Calculated properties

PBEsol gives As1 C1 Hf2 (No. 160) a density of states N(E) averaged over approximately E_F ± 0.2 eV of 0.601 states/eV per atom, a mean carrier speed at the Fermi energy of 4.034 10⁵ m/s, a VRH shear modulus G of 74.98 GPa, an E_VRH of 197.3 GPa, an elastic stiffness c11 of 228.7 GPa and an elastic stiffness c12 of 143.0 GPa.
AM05 predicts that B2 rhodium aluminide (No. 221) (+2% uniaxial strain parallel to [110]) has a density of states N(E) averaged over approximately E_F ± 0.2 eV of 0.314 states/eV per atom, a mean carrier speed at the Fermi energy of 5.165 10⁵ m/s, a strain-induced change in total energy of 4.781 meV per atom and a uniaxial normal stress (compression negative) of 5.711 GPa.
HSE06 predicts that yttrium disilicide (YSi2) (No. 191) (+1.6% uniaxial strain parallel to [0001]) has a density of states N(E) averaged over approximately E_F ± 0.2 eV of 0.593 states/eV per atom, a mean carrier speed at the Fermi energy of 6.652 10⁵ m/s and a uniaxial normal stress (compression negative) of 1.335 GPa.
HISS gives C2 Hf1 (No. 191) (lattice parameters set to HfB2 values) a density of states N(E) averaged over approximately E_F ± 0.2 eV of 0.264 states/eV per atom and a mean carrier speed at the Fermi energy of 9.971 10⁵ m/s.
PBEsol gives Al2 Cu1 Se4 (No. 121) a density of states N(E) averaged over approximately E_F ± 0.2 eV of 0.519 states/eV per atom, a VRH shear modulus G of 19.55 GPa, an E_VRH of 50.83 GPa, an elastic stiffness c11 of 59.08 GPa, an elastic stiffness c12 of 42.28 GPa and an elastic stiffness c13 of 28.88 GPa.
LDA gives Ir1 Ru1 W2 (No. 123) a density of states N(E) averaged over approximately E_F ± 0.2 eV of 0.752 states/eV per atom and a mean carrier speed at the Fermi energy of 5.687 10⁵ m/s.
r2SCAN predicts that Mo2 P1 Sn1 (No. 31) has a density of states N(E) averaged over approximately E_F ± 0.2 eV of 0.657 states/eV per atom.
r2SCAN gives chromium monocarbide (CrC) (No. 225) a density of states N(E) averaged over approximately E_F ± 0.2 eV of 0.516 states/eV per atom, a mean carrier speed at the Fermi energy of 2.556 10⁵ m/s, a spin polarisation of the electronic states near the Fermi level of 75.66 % and a largest atomic spin magnetic moment of 2.024 Bohr magnetons.
HSE06 gives C1 Ca2 Ge2 Os2 (No. 12) (shear strain of +3.6% between the [010] and [001] directions) a density of states N(E) averaged over approximately E_F ± 0.2 eV of 0.257 states/eV per atom, a strain-induced change in total energy of 4.114 meV per atom and a shear stress of 2.026 GPa.
LDA predicts that VZrS3Se (Cm) has a density of states N(E) averaged over approximately E_F ± 0.2 eV of 0.597 states/eV per atom, a spin polarisation of the electronic states near the Fermi level of 77.89 % and a largest atomic spin magnetic moment of 0.928 Bohr magnetons.
BEEF-vdW gives Pd2AgZn (Fm-3m) (at 16 GPa) a density of states N(E) averaged over approximately E_F ± 0.2 eV of 0.182 states/eV per atom and a mean carrier speed at the Fermi energy of 9.679 10⁵ m/s.
HSEsol predicts that Sc2 Se1 Te1 (No. 187) (uniaxial [0001] strain of +4.5%, laterally clamped) has a density of states N(E) averaged over approximately E_F ± 0.2 eV of 0.582 states/eV per atom and a mean carrier speed at the Fermi energy of 3.367 10⁵ m/s.